Calculations on SrCa3Zn2 (P4mm) with r2SCAN yield a rigidity modulus of 16.3 GPa, a modulus of elasticity in tension of 39.9 GPa, a Poisson's coefficient ν of 0.23, a volumetric mass density of 2.94 g/cc, an incompressibility K of 24.2 GPa and a universal anisotropy index A^U of 0.09.
With r2SCAN+rVV10, we obtain for C9H15N5O3 (P-1) an n-type DOS effective mass of 5.0 m_e, an effective density of states in the conduction band at 300 K of 2.8e+20 per cm³, an energy separation to the next conduction band of 0.12 eV, a hole effective mass of 8.1 m_e, a m_h* (DOS) of 12 m_e and an effective density of states in the valence band at 300 K of 9.9e+20 per cm³.
With r2SCAN, we obtain for LaHfNbO6 (P-31c) an E_form of -3.5 eV atom⁻¹.
Calculations on monoclinic Ba2Ti6O11N2 (Cm, monoclinic) with r2SCAN yield a hydrostatic pressure coefficient of the energy gap of -4.1 meV/GPa, a computed volume deformation potential of the band gap a_V of 0.57 eV, a computed derivative of the smallest direct gap with respect to ln V of 1.37 eV and an incompressibility K of 139 GPa.